[r2SCAN meta-GGA] H_i in amorphous InGaZnO4 with a low mass density of 5.53 g/cm³, charge +1, hydroxyl O bonded to Ga at 1.95 Å and Zn at 2.07 and 2.36 Å, next O at 2.38 Å from H (remark: a learned potential made the glass; this method's wavenumbers just missed their lab check): harmonic O-H stretching frequency = 3732 cm-1, r(O–H) = 0.968 Å, Bader charge of H = 0.59 e